First-principles data

| compound | symmetry | case | method | remark | result |
|---|---|---|---|---|---|
| CdZn2C3N6 | C2/m | - | MS-B86bl | - | energy relative to the composition-weighted average of CdCN2 and ZnCN2 in their R-3m forms 10.49 meV per atom |
| Mg3ZnO4 | Pmm2 | at 4 GPa | HLE17 | - | calculated VBM–CBM gap 3.62 eV |
| ZnHfZr | I4mm | - | r²SCAN | - | volume 20.0 Å3/atom |
| PbFeCo2 | Fm-3m | - | r²SCAN | - | heat of formation 0.27 eV atom⁻¹ |
| Rh10RuFe | C2/m | - | PBEsol | not the ground state | density of states N(E) averaged over approximately EF ± 0.4 eV 1.227 states/eV per atom; spin polarisation in the vicinity of the Fermi level 9.70 %; G_VRH 165.1 GPa; polycrystalline Young's modulus (Hill) 414.9 GPa; highest Γ-point phonon frequency of the simulation cell 257.1 cm⁻¹; largest local spin magnetic moment μ_spin 2.839 μ_B |
| Zn4CdS3Se2 | R3m | - | r²SCAN | - | calculated VBM–CBM gap 1.74 eV |
| AgAlTe2 | I-42d | +1.6% biaxial strain in the (110) plane | PBEsol | without LO-TO splitting | highest optical phonon frequency at Γ 306 cm⁻¹ |
| TlCsGeCl5Br | Imm2 | - | PET-MAD-S 1.6 (machine-learned potential) | without LO-TO splitting | highest optical phonon frequency at Γ 295 cm⁻¹ |
| 3R-WS2 | R3m | -2.4% biaxial strain in the (0001) plane | GFN1-xTB (tight binding) | doubtful: it relaxed to a cell whose proportions differ from the given one's by over 8% | energy difference ΔE with respect to the unstrained lattice 15.43 meV per atom; mean in-plane stress σ∥ (positive = tensile) -6.348 GPa |
| Sr2As2O2S3 | C2/m | - | PBEsol | doubtful | CBM effective mass 0.38 m_0 |
| Cu3Te2 | P-3m1 | - | PET-OMAD-S (machine-learned potential) | - | C44 29.61 GPa; Poisson's ratio (Hill) 0.368; polycrystalline longitudinal sound velocity 3.655 km/s; shear sound speed (polycrystalline) 1.672 km/s; Debye temperature from elastic wave velocities 210.2 K |
| Sr2H2BrI | P4mm | - | r²SCAN | - | minimum optical phonon frequency ω_min at the Γ point (imaginary modes negative) 69.25 cm⁻¹; relative permittivity εr (electronic contribution, averaged over directions) 3.777; directionally averaged long-wavelength refractive index 1.943; birefringence (ne − no) -0.006 |
| Sc2BAlN4 | P3m1 | - | r²SCAN | without LO-TO splitting | highest optical phonon frequency at Γ 1135 cm⁻¹ |
| AgYBaSTeSe | Cmc2_1 | - | PBEsol | - | heat of formation -1.53 eV atom⁻¹ |
| PdCoNb4Ti6 | I4/mmm | - | MACE-MPA-0 (machine-learned potential) | - | bulk modulus B0 138 GPa |
| ZrCa2O4 | Pbam | - | r²SCAN+D3(BJ)-ATM | - | heat of formation -3.54 eV atom⁻¹ |
| VNi2AgS4 | P-42m | +2.4% uniaxial strain along [110], other dimensions held | r²SCAN | - | calculated VBM–CBM gap 0.00 eV |
| AlLiS2 | P-3m1 | - | LDA | - | volume 15.1 Å3/atom |
| IrMo | P4/mmm | - | r²SCAN | - | density of states N(E) averaged over approximately EF ± 0.2 eV 0.468 states/eV per atom; mean magnitude of the group velocity on the Fermi surface 7.855 10⁵ m/s; G_VRH 191.1 GPa; polycrystalline Young's modulus (Hill) 481.6 GPa; C11 672.8 GPa; C12 96.16 GPa |
| LiSiNO | R3m | - | PBEsol on HSE06 bands+SOC | doubtful: the result may have an error that comes from the set-up or the analysis | directionally averaged electron mobility at room temperature 160.2 cm² V⁻¹ s⁻¹; μe in the basal plane at room temperature 187.1 cm² V⁻¹ s⁻¹; electron mobility along the c axis at room temperature 106.4 cm² V⁻¹ s⁻¹ |
| Ca4AsTe2Cl | I4/mmm | - | PBEsol | - | CBM effective mass 0.34 m_0 |
| zinc-blende BP | F-43m | +2% uniaxial strain along [110] | WC | - | energy difference ΔE with respect to the unstrained lattice 5.016 meV per atom; uniaxial stress σ (positive in tension) 7.250 GPa |
| Ni2CuAl | P4/mmm | - | HSE06 | - | Debye temperature from elastic wave velocities 476.5 K |
| SeTe2 | P1 | -0.5% biaxial strain in the (001) plane | HSE06+D3 | - | unit cell dimension a 4.499 angstrom; b-axis lattice constant 7.065 angstrom; lattice constant c 7.119 angstrom; D_calc 5.744 g/cc; ⟨dNN⟩ 2.619 angstrom; smallest first-neighbour distance of selenium 2.582 angstrom |